Calculated properties

Within HSE06 on r2SCAN geometries, an O atom (bonded to 1 In, 1 Ga and 1 Zn at 1.83 to 2.09 Å) in low-density a-InGaZnO4 (ρ = 5.53 g/cm³) (defect-free, quenched sample 1) (remark: such values missed their lab check; a learned potential made the glass) is found to have a nuclear quadrupole coupling constant C_Q of ¹⁷O of 4.42 MHz.